DFT results

Crystal	Space group	System	Functional	Result
Ca₂SnTe₃	P3̄m1	-	HSE06 hybrid DFT	me* 0.23 m0
ScV3B8	P6/mmm	neutral B vacancy (site 2 of 2), 48-atom cell	r2SCAN meta-GGA	average outward displacement of the defect's nearest neighbors -0.030 Å; maximum host-atom displacement 0.056 Å
ordered GeS₀.₅Se₁.₅	Cm	Te_Se (site 1 of 3), 1 in 18	N12-SX	calculated max. energy gap near EF 1.956 eV; calculated energy separation between the highest filled and lowest empty states 1.956 eV
TiCu2Al	Fm-3m	Ga substituting for Al, 1 in 8	optB88-vdW	N(E) within ~0.4 eV of EF 0.466 states/eV per atom